Computed values

r2SCAN predicts that Sn3Ge5 (tin germanide) (space group Pmn2_1) has a density of 5.50 g/cm³, an energy above competing phases of 49 meV/atom, a cohesive energy of 3.60 eV/atom and a states at Fermi level of 0.01 per eV per atom.

r2SCAN gives Ca2RuO5 (calcium ruthenium oxide) (space group P2_12_12_1) a volume of 12.4 Å³ per atom.

PBEsol+DMFT at 600 K with U = 6.6 eV and a fixed double counting, paramagnetic gives Hf2MoMn3 intermetallic (space group P6_3/mmc) (u: 6.6, double counting: fixed, kelvin: 600) a paramagnet's gap by DMFT of 0.0 eV, a mass enhancement by DMFT of 2.50, an electronic heat capacity coefficient γ by DMFT, per formula unit of 57.8 mJ/(mol K²), a paramagnet's largest lasting local moment along one axis by DMFT of 1.40 μB and a largest instantaneous local moment along one axis by DMFT of 2.49 μB.

r2SCAN gives a (001) slab of Sc2Nb3Mn9Al intermetallic (space group C2) a surface energy of 1.84 J/m².

HSE06 gives K2Mo2O7 (potassium molybdenum oxide) (space group C2/c) a net moment of 0.00 μB per atom.

r2SCAN+rVV10 gives α-PbO a net moment of 0.00 μB per atom.

r2SCAN predicts that CuIrO3 (copper iridium oxide) (space group P2_12_12) has a density of 9.34 g/cm³, an energy above competing phases of 167 meV/atom, a cohesive energy of 4.62 eV/atom and a states at Fermi level of 0.44 per eV per atom.

r2SCAN gives a (20-3) slab of Ga2O3 (gallium oxide) (space group C2/m) (remark: perhaps lowered by a distortion) a surface energy of 0.65 J/m².

r2SCAN+rVV10 predicts that SnOS (space group P-3) has a volume of 18.4 Å³ per atom.

r2SCAN predicts that Ti2Mn3Ga intermetallic (space group P6_3/mmc) has a density of 6.26 g/cm³, a cohesive energy of 3.88 eV/atom and a states at Fermi level of 0.808 per eV per atom.

r2SCAN+rVV10 predicts that MgTe (space group P4/nmm) has a shear modulus of 12 GPa and a Young's modulus of 28 GPa.

r2SCAN gives Nb4ReZnSi9 (niobium rhenium zinc silicide) (space group C2) a bulk modulus of 189 GPa.

r2SCAN+rVV10 gives MgAlSb (space group Cm) an energy of formation of -0.23 eV per atom.

r2SCAN gives Cu4HfO4 (space group P21) a density of 7.62 g/cm³, an energy above competing phases of 90 meV/atom and a cohesive energy of 5.22 eV/atom.

r2SCAN+rVV10 gives Ti4Te5 (titanium telluride) (space group C2/c) a net moment of 0.00 μB per atom.

r2SCAN+DMFT at 600 K with a fixed double counting, paramagnetic predicts that Y6Fe3Ni intermetallic (space group Cm) (double counting: fixed, bands: r2scan, kelvin: 600) has a paramagnet's gap by DMFT of 0.0 eV, a paramagnet's largest lasting local moment along one axis by DMFT of 1.30 μB and a largest instantaneous local moment along one axis by DMFT of 2.12 μB.